Calculated properties

AuCu2S2 [No. 139] was studied in MS0, where its mean density of states in a window of roughly ±0.4 eV centred on EF equals 0.198 states/eV per atom.